Task: estimate the RPA@r2SCAN result for ordered FeSi0.5Ge0.5 (No. 123).
Answer: mixing energy relative to FeSi and FeGe in the Pm-3m structure 21.95 meV per atom